- BaSrMgSi2O7 in P2_1: PBEsol enthalpy of mixing ΔH_mix from the P-421m end members Ba2MgSi2O7 and Sr2MgSi2O7 1.127 meV atom⁻¹